Al4Cr2O9 (P-3c1) / HSE06 hybrid DFT / calculated bandgap energy: 5.39 eV
NaLiCu$_2$Cl$_4$ (#121) / r2SCAN + spin-orbit coupling / valence-band spin-orbit splitting Δ$_{SO}$: 0.099 eV / spin splitting of the valence band: 0.00 meV / conduction-band spin splitting: 0.00 meV
La6BiSe4 (Cmcm) / r2SCAN+rVV10 / density of states at the Fermi level: 0.69 per eV per atom
Sr$_2$CoPdAs$_4$ (#38) / r2SCAN meta-GGA / V/N: 21.1 Å3/atom
K$_6$InTe$_4$Cl (#186) / r2SCAN meta-GGA / r2SCAN E$_g$ w/o SOC: 2.57 eV
HgGeSe (#31) / GW (G0W0 from r2SCAN) / calculated bandgap energy: 0.80 eV
SrNiZn$_{11}$ (#12) / r2SCAN meta-GGA / mean Sr Bader volume: 17.5 Å3 / mean Ni Bader volume: 14.2 Å3 / mean Zn Bader volume: 15.3 Å3
C$_{28}$H$_{34}$N$_4$ (#2) / r2SCAN + spin-orbit coupling / spin splitting of the valence band: 0.00 meV / linear spin-splitting coefficient for holes: 0.00 eV Å / conduction-band spin splitting: 0.00 meV / coefficient α of the linear-in-k spin splitting in the conduction band: 0.00 eV Å